DFT results

compound, space group, system, theory, theoretical bandgap [eV]
(11-20) TiCrSb2 surface, P-3m1, 8.1 Å thin film, DFT-PBE, 0.0